Calculated properties

WC predicts that Co$_2$Cu$_5$Al$_5$ [P3m1, No. 156] (remark: doubtful: it includes the strain energy of another functional's geometry) has a ΔE$_f$ of -0.09 eV atom⁻¹. r²SCAN gives SrIr$_2$O$_6$ [P-31m, No. 162] a ΔE$_f$ of -1.39 eV atom⁻¹. PBEsol predicts that Zr$_4$RuAlC$_2$ [P-6m2, No. 187] has a ΔE$_f$ of -0.60 eV atom⁻¹. SCAN gives BaAl$_2$O$_4$ (barium monoaluminate) [Ama2, No. 40] (remark: doubtful: it includes the strain energy of another functional's geometry) a ΔE$_f$ of -3.43 eV atom⁻¹. In the lab, BaAl2O4 (P63) shows a formation enthalpy of -557.88 kcal/mol (298 K). PBEsol gives YMnSiN [P4/nmm] a ΔE$_f$ of -1.07 eV atom⁻¹. r²SCAN gives CuIn$_2$Se$_3$Cl [Cm, No. 8] a ΔE$_f$ of -0.72 eV atom⁻¹. rVV10 gives Ag$_2$TcBr$_6$ [R-3, No. 148] a ΔE$_f$ of -0.58 eV atom⁻¹. PET-OMat-S (machine-learned potential) gives CoAg [P-3m1, No. 164] a ΔE$_f$ of 0.24 eV atom⁻¹. TM gives VCrFe [P4/nmm, No. 129] (remark: doubtful: it includes the strain energy of another functional's geometry) a ΔE$_f$ of -0.09 eV atom⁻¹. r2SCAN+D3(BJ)+SOC predicts that NbI5 [P21/c] (remark: doubtful: it includes the strain energy of another functional's geometry) has a ΔE$_f$ of -0.81 eV atom⁻¹. In the lab, NbI5 (phase not stated) shows a formation enthalpy of -270.3 kJ/mol (298 K). PBEsol predicts that Ge$_3$Se$_2$Te [P2$_1$/m, No. 11] has a ΔE$_f$ of -0.15 eV atom⁻¹. PBEsol predicts that monoclinic AlAs2Ga6InSb6 [Cm, #8] has a ΔE$_f$ of -0.11 eV atom⁻¹. OFR2 gives Mg$_2$RhAl$_3$ [P6$_3$/mmc, No. 194] (remark: doubtful: it includes the strain energy of another functional's geometry) a ΔE$_f$ of -0.43 eV atom⁻¹. WC gives Y2AlCo2Ir [C2/m] (remark: doubtful: it includes the strain energy of another functional's geometry) a ΔE$_f$ of -0.54 eV atom⁻¹. vdW-DF2 predicts that As$_5$P$_3$ [P1, No. 1] has a ΔE$_f$ of 0.05 eV atom⁻¹. LDA gives a two-dimensional crystal of W2ReS4Se2 [Cm] (1 layer) (remark: doubtful: it includes the strain energy of another functional's geometry) a ΔE$_f$ of -0.64 eV atom⁻¹.